First-principles data

1. 4H-SiC (P63mc), Ti on Si's site next to a vacancy of C, on the hexagonal site of C and the quasi-cubic site of Si, net spin 1 μB at charge +1 and 0 μB at charge 0: HSE06 hybrid DFT (remark: the spin is unsure) (0/+) donor level above the valence band 1.35 eV, (0/+) donor level below the conduction band 1.79 eV
2. lone Mo adatom on 3% biaxially compressed Cu(110): r²SCAN+rVV10 (remark: the adatom is metastable, as it's lower once it enters or rearranges the surface; the adatom is partly embedded, or the surface buckles under it) energy change on exchange with a surface atom -0.016 eV
3. gas-phase ion-pair formation e⁻ + GeMeF2 → GeF2⁻ + CH3⁺ + e⁻: PBE0-D3(BJ)//ωB97X-D3(BJ) (remark: not checked against measurements) minimum energy thermochemically required for the reaction at 0 K 10.25 eV
4. amorphous multicomponent oxide with In, Ga and Zn cations in a mole ratio of 1:4:1, O atom (neighbours Ga at 1.83 Å (which has 4 O), Zn at 2.04 Å (4 O), In at 2.20 Å (6 O); 3.07 Å from the defect) at an O vacancy (charge +1; the missing O was bonded to 1 Ga and 2 Zn; nearest metals Ga at 1.8 Å, Zn at 2.0 Å, Zn at 2.3 Å, Ga at 3.2 Å and Ga at 3.5 Å): r2SCAN meta-GGA (remark: not checked against measurements; a learned potential made the glass; this form is never the stable one in HSE06) ¹⁷O isotropic hfcc -27.1 MHz, principal value of A(¹⁷O) with the smallest magnitude -20.7 MHz, ¹⁷O HFC tensor principal value of intermediate magnitude -20.9 MHz, principal ¹⁷O HFCC (largest in magnitude) -39.9 MHz
5. perovskite cell of 4 SrTiO<sub>3</sub> units with 3 of its strontium atoms replaced by barium, lowest arrangement found, (001) film clamped to the lattice of SrMoO3, space group Pm, pseudocubic axes a ≤ b, single domain at 0 K and fixed strain: DFT-LDA (remark: the same calculation in r2SCAN+rVV10 missed its lab check; functionals disagree over twofold along one direction; for one orientation of the dopants; the cell is polar, so this may be a frozen ferroelectric's response; omits the quantum motion that keeps real SrTiO3 non-polar) average static dielectric constant 146, out-of-plane ε(0) 105, static dielectric constant along a 167, static relative permittivity along the b axis 167, static dielectric tensor component ε<sub>cc</sub> 105
6. isolated slab with 4 metal-atom layers built from bulk ferroelectric Pca21 HfO<sub>2</sub> in the (111) orientation, 4 adsorbed H<sub>2</sub>O per face in a 45 Å² cell, negative face given 1 H⁺ taken from the positive face, polar direction c: one-shot HSE06 on r²SCAN+rVV10 orbitals and geometries (remark: not checked against measurements; some molecules are loosely bound and turn easily; sensitive to the arrangement of H; the k-mesh can miss a band edge) bulk-referenced electron affinity (positive polarization face) 0.75 eV, electron affinity χ of the negatively poled surface, referenced to the bulk conduction band minimum -0.19 eV
7. 5-layer stack of WSe2 in AbA CaC AbA CaC AcA stacking, stacking written from the bottom layer up, anion sites capitalized: rev-vdW-DF2 (remark: not checked against measurements) electrostatic potential offset of layer 2 relative to layer 1 (averaged over each layer's atoms, layers labelled from the bottom) 60.6 mV, electrostatic potential offset of layer 3 relative to layer 2 (averaged over each layer's atoms, layers labelled from the bottom) -49.9 mV, electrostatic potential offset of layer 4 relative to layer 3 (averaged over each layer's atoms, layers labelled from the bottom) 50.4 mV, electrostatic potential offset of layer 5 relative to layer 4 (averaged over each layer's atoms, layers labelled from the bottom) -9.2 mV
8. gaseous IrOCl⁻, doublet, anion of: chlorooxoiridium: ωB97X-D3(BJ) (remark: a ground state's spin is unsure) Ir Hirshfeld charge -0.25 e, O Hirshfeld charge -0.39 e, Cl Hirshfeld charge -0.37 e, Ir Hirshfeld spin population 0.65, O Hirshfeld spin population 0.28, Cl Hirshfeld spin population 0.07
9. the reaction AlCpCl2* → AlCl2* + (Cp)* on Al/Co-terminated CoAl(110): optB88-vdW//rev-vdW-DF2 (remark: this method puts whole depositions too far uphill) ΔE<sub>rxn</sub> (species adsorbed separately) 0.36 eV
10. polar orthorhombic (Pca21) Hf0.5Zr0.5O2 with Y on 6.25% of the cation sites and compensating vacancies on 1.56% of the O sites, clamped to the polar phase's (001) plane at -1% biaxial strain, in its own lowest orientation, one quasi-random Hf15Zr15Y2O63 cell: r²SCAN+rVV10 (remark: not checked against measurements) energy difference from the polar Pca2_1 film, E − E<sub>film</sub>(Pca2_1) 0.0 meV per formula unit
11. Ni5 cluster adsorbed on monolayer MoSe<sub>2</sub>, lowest total energy among the structures sampled, no cluster-surface reaction: r²SCAN+rVV10 (remark: this method missed its lab check; rests on an intact structure that is metastable against reacting with the surface) E<sub>b</sub> = [n E<sub>adatom</sub>/slab − E<sub>cluster</sub>/slab − (n − 1) E<sub>slab</sub>]/n 0.11 eV, dissociation energy for loss of one atom as an isolated adatom 0.18 eV, E<sub>f</sub>/atom, referenced to the bulk metal 1.90 eV, average binding energy per atom of the supported cluster, free-atom reference (positive = bound) 2.95 eV, fragmentation energy, N → 3 + 2 atoms, both fragments adsorbed 0.54 eV
12. low-cristobalite SiO<sub>2</sub>(101) (single-silanol coverage: 4.9 nm⁻²), band of the O-H stretch of hydrogen-bonded OH bonded to Si (one mode per cell) at the reacting site after the step O-MoCl4* + H2O → O-MoCl3(OH)* + HCl (earlier: MoCl5 binds at O-H and loses Cl as HCl), 1.6 nm² per periodic cell: rev-vdW-DF2 (remark: not checked against measurements; the product may have lower forms) out-of-plane IR intensity per cell 150 km/mol
13. amorphous multicomponent oxide with In, Ga and Zn cations in a mole ratio of 1:3:2, O atom (neighbours Ga at 1.82 Å (which has 4 O), Ga at 1.86 Å (5 O), In at 2.25 Å (6 O)), pristine structure from quench run 1, 1 eV line broadening, absolute energy scale set by the measured peak of ZnO: r²SCAN with a full core hole (remark: such values missed their lab check; a learned potential made the glass) O K-edge XAS peak position (5th of 5 peaks) 545.1 eV
14. RuSi (Pm-3m), in tension along [100], other stresses relaxed: r2SCAN meta-GGA (remark: not checked against measurements; approximate; only a few wavevectors were tested) true stress at the onset of the first instability (soft phonon mode) 28.1 GPa, nominal tensile strain at the onset of instability 8.4 %
15. isolated slab with 8 metal-atom layers built from bulk ferroelectric Pca21 ZrO<sub>2</sub> in the (011) orientation, biaxially strained by +3%, positive and negative faces capped with OH⁻ and H⁺ respectively, 1 of each per 40 Å² cell, polar axis [001]: r²SCAN+rVV10 (remark: not checked against measurements) cation interlayer relaxation Δd_1,2 vs. bulk (counted from the P+ surface) -24.6 %, cation interlayer relaxation Δd_2,3 vs. bulk (counted from the P+ surface) 12.7 %, cation interlayer relaxation Δd_3,4 vs. bulk (counted from the P+ surface) -4.8 %, cation interlayer relaxation Δd_4,5 vs. bulk (counted from the P+ surface) 4.6 %, cation interlayer relaxation Δd_5,6 vs. bulk (counted from the P+ surface) -4.7 %, cation interlayer relaxation Δd_6,7 vs. bulk (counted from the P+ surface) 7.7 %
16. HMe-amd adsorbed on Ni-terminated δ-Ni2Si(100) (axes b < a < c), HMe-amd: N,N'-dimethylacetamidine: detailed balance with unit sticking on r²SCAN+rVV10//rev-vdW-DF2 (remark: the same calculation in rev-vdW-DF2 missed its lab check on binding energies) log10 of the rate constant for desorption in s⁻¹ at 200 °C -4.1, log10 of the rate constant for desorption in s⁻¹ at 300 °C -0.2, log10 of the rate constant for desorption in s⁻¹ at 400 °C 2.5
17. orthorhombic Sb<sub>2</sub>Se<sub>3</sub> (Pnma), Y<sub>Sb</sub>, 4c site, 6-fold coordinated by selenium, average site–Se distance 2.95 Å: r²SCAN+rVV10 with HSE06 band edges (remark: a charge may not be stable; the carriers may be the host's own) lowest value of q among the stable charge states -2 e
18. Cu at the grain boundary of a Σ3 (110) twist bicrystal of bcc Mo, occupying Mo lattice sites, 4.75 solutes per nm²: r2SCAN meta-GGA minimum Cu-Mo distance 2.61 Å, minimum Cu-Cu internuclear distance 2.73 Å, Bader-analysis charge state of the copper solute (negative = electrons gained) -0.33 e, GB expansion along the plane normal, referenced to the clean GB -0.12 Å
19. InGaZnO4 (P2/m), Mg on Zn's site next to a vacancy of O, with its cations ordered, on the O site with 3 In + 1 Zn neighbours at a mean 2.12 Å, net spin 1 μB at charge +1 and 0 μB at charge 0, in a metastable form at charge 0: DD-r²SCAN (remark: one charge is never the lowest (negative U); the pair isn't bound at some charges; such values missed their lab check) luminescence band width at 0 K for capture of a hole by the defect with charge 0 0.45 eV
20. an isolated pair of neutral Mo and Cd atoms, lowest electronic state found, spin-unrestricted: scalar-relativistic CCSD(T) (remark: unlike r2SCAN's) number of excess majority-spin electrons at a distance of 1.5 Å 2
21. indium gallium oxide (amorphous, 1 In per 1 Ga), In atom (bonded to 6 O; 3.86 Å from the defect) at an O vacancy (charge 0; the missing O was bonded to 1 In and 2 Ga; nearest metals Ga at 1.4 Å, Ga at 1.6 Å, In at 2.6 Å, In at 3.8 Å and In at 3.9 Å): r2SCAN meta-GGA (remark: such values missed their lab check, which had only other elements; a learned potential made the glass) ¹¹⁵In quadrupolar coupling constant C_Q -179 MHz, EFG asymmetry parameter η 0.80
22. amorphous SiOₓ with x = 1.75 (modelled as Si40O70), reaction Si-O + NH3 → Si-NH2 + H-O of one molecule with one Si-O bond, at one 1.63 Å bond picked as typical, with the attacked Si bonded to 3 O and 1 Si, and the leaving O to 2 Si at an angle of 147° to the bond, at the transition state: r²SCAN+rVV10 (remark: the glass is a bond-switching model; the attacked bond doesn't fully break) imaginary frequency (rest of the glass fixed) 592 cm⁻¹, Si–O distance for the scissile bond (attacked to departing atom) 2.18 Å, Si(attacked)–N(molecule) distance 1.82 Å, N(molecule)–H(transferred) distance 1.36 Å, O···H distance (leaving atom to transferred atom) 1.13 Å
23. molecular O<sub>2</sub> interstitial defect in a-Ga<sub>2</sub>O<sub>3</sub>, site: beside a void, form at q = 0: triplet O<sub>2</sub>, metal bonds: none on either O: DD-PBE0 (remark: a learned potential made the glass; not checked against measurements, and a related check on crystals missed; one site in one model) (2−/0) transition level below the conduction band 1.84 eV, (−/0) acceptor level below the conduction band 1.55 eV, (2−/−) double acceptor level below the conduction band 2.14 eV
24. amorphous SiO_x (x = 1.5) in a supercell of composition Si<sub>44</sub>O<sub>66</sub>, reaction Si-Si + NH3 → Si-NH2 + H-Si of one molecule with one Si-Si bond, cleaving one typical 2.29 Å bond, attacked Si center with 2 O and 2 Si ligands, leaving Si with 1 O and 3 Si, angles to the bond at the leaving atom 101°, 104° and 110°: rev-vdW-DF2 on r²SCAN+rVV10 geometries (remark: the same calculation in r2SCAN+rVV10 missed its lab check on reaction energies; the glass is a bond-switching model) energy of the product minus that of the free molecule plus the empty glass 0.61 eV
25. *CH<sub>2</sub>CH → *C<sub>2</sub>H<sub>2</sub> + *H over Rh(211): optB88-vdW//rev-vdW-DF2 (remark: not checked against measurements) ΔE<sub>rxn</sub> (species adsorbed separately) -0.36 eV
26. C (Fd-3m), Sc on C's site, charge -1: DFT (PBEsol) (remark: from a small supercell, whose images affect the defect strongly) isotropic on-site force constant of Sc 30.8 eV/Å²
27. interstitial C near the interface of SiO<sub>2</sub> on the polar faces of 4H-SiC, Si face ((0001)) of 4H-SiC under SiO<sub>2</sub>, 6.8 Å into the 4H-SiC from interface 1, q = +2: bonded to 1 C + 2 Si, q = -2: bonded to 1 C + 3 Si: HSE06 hybrid DFT (remark: one site in one model; this method missed its lab check) Franck–Condon level for +1 → 0 above the valence band top of 4H-SiC 2.24 eV, relaxation energy after the vertical transition from charge +1 to 0 0.54 eV, Franck–Condon level for 0 → +1 above the valence band top of 4H-SiC 1.18 eV, relaxation energy after the vertical transition from charge 0 to +1 0.52 eV, total mass-weighted displacement, +1/0 1.4 amu^½ Å
28. an O vacancy in amorphous Ga-Zn oxide (Ga:Zn = 5:1), 174-atom sample no. 8: HSE06 hybrid DFT (remark: a learned potential made the glass; not checked against measurements) long-range migration barrier from the lowest-energy site, charge state +2 1.81 eV
29. fluorinated wz-ZnO(10-10), 11.9 F nm⁻², ligand transfer F* + HBr → Br* + HF, which hands Br to a top Zn atom (originally bonded to 4 F and 1 O), 1.34 nm² slab cell: rev-vdW-DF2//r²SCAN+rVV10 (remark: not checked against measurements; the surface is metastable, as it has a lower form) adsorption energy of the unreacted molecule (negative = exothermic) -0.28 eV, energy of the separated products relative to the separated reactants -0.69 eV, ΔE<sub>rxn</sub> (separated reactants → adsorbed products, before desorption) -0.84 eV, desorption energy (E<sub>des</sub>) of the gas-phase product 0.15 eV
30. Cr(CO)6 adsorbed on bare NiAl(110), coverage 1.08 per nm², intact: r²SCAN+rVV10 (remark: this method missed its lab check; at best metastable, as a reacted form is lower in r2SCAN+rVV10) adsorption energy, defined as E(adsorbate/surface) − E(surface) − E(free adsorbate) -0.53 eV
31. amorphous multicomponent oxide with In, Ga and Zn cations in a mole ratio of 2:3:1, O atom (of a hydroxyl; neighbours Ga at 2.02 Å (which has 5 O), Ga at 2.06 Å (5 O), Zn at 2.06 Å (5 O); H at 0.985 Å; 0.98 Å from the defect) at interstitial H (charge +1; as a hydroxyl; nearest metals Ga at 2.6 Å, Zn at 2.6 Å, Ga at 2.6 Å, Ga at 2.9 Å and Ga at 3.3 Å): HSE06 on r²SCAN geometries (remark: such values missed their lab check; a learned potential made the glass) ¹⁷O quadrupolar coupling constant C_Q -5.55 MHz, EFG asymmetry parameter η 0.29
32. bcc Nb, Si<sub>Nb</sub>–V<sub>Nb</sub>, lowest-energy state along the hop path: r2SCAN meta-GGA (remark: the same calculation in PBEsol missed its lab check) P<sub>min</sub>, lowest principal value of the elastic dipole tensor P<sub>ij</sub> (P > 0 for expansion) -16.2 eV, intermediate eigenvalue of the elastic dipole tensor (positive for lattice expansion) -16.2 eV, largest principal value of the elastic dipole tensor (positive for lattice expansion) -13.1 eV